Calculated properties

Formula  Space group  Functional  Remark  Formation energy from the elements [eV atom⁻¹]
monoclinic Ga3InAsSb3  #8  DFT-PBEsol  -  0.01
tetragonal Sn2Nb  #140  DFT-PBEsol  -  -0.17
hexagonal MoTa2N3  #190  r2SCAN+SOC  -  -0.96
hexagonal ZnCaSi  #194  DFT-PBEsol  -  -0.48
trigonal RuOsBaO6  #149  DFT-r2SCAN  doubtful  -1.68
Ni2AuSn  I4/mmm  DFT (LDA)  -  -0.16
trigonal Sn2P2Te5  #164  rVV10  -  0.00
monoclinic In4BNP4  #8  DFT-PBEsol  -  -0.05
TiMo3CN3  Pm-3m  DFT-r2SCAN  -  -0.53
rhombohedral MoTi3CN3  #160  optPBE-vdW  doubtful: it includes the strain energy of another functional's geometry  -1.33
tetragonal ScSbO4  #88  DFT-PBEsol  -  -2.31
monoclinic CuAgSr2Se4  #12  MACE-MPA-0 (machine-learned potential)  -  -0.95
rhombohedral In5Al2As4Bi3  #160  SevenNet-l3i5 (machine-learned potential)  -  -0.10
tetragonal MgCu2Sr2O2Se2  #139  DFT-PBEsol  -  -1.72
Pt2IrGe  Fmmm  DFT-PBEsol  -  -0.23
Mg2LaTaO6  C2/m  DFT-r2SCAN  -  -3.09
orthorhombic ZrAg2K2S4  #21  rSCAN  doubtful: it includes the strain energy of another functional's geometry  -1.18
cubic NbSc3O  #221  r2SCAN+D3(BJ)  -  -1.20
rhombohedral SnMg3Te4  #166  DFT (LDA)  doubtful: it includes the strain energy of another functional's geometry  -0.65
cubic AlPtNiMn  #216  DFT-PBEsol  -  -0.51
orthorhombic PbMgAsP  #24  DFT (LDA)  -  -0.14
Sc6SnSiO2  Fm-3m  DFT-PBEsol  -  -1.59
trigonal AlGaNP  #156  SevenNet-l3i5 (machine-learned potential)  -  -0.52
monoclinic Sb4SeTe5  #12  DFT (LDA)  -  -0.14